{"formula": "K2TiRuO6", "sg": "Fm-3m", "case": "neutral Ti vacancy, 40-atom cell, from the pure elements", "xc": "HSE06", "remark": "doubtful: it includes the strain energy of another functional's geometry", "ΔE_f [eV]": 10.03}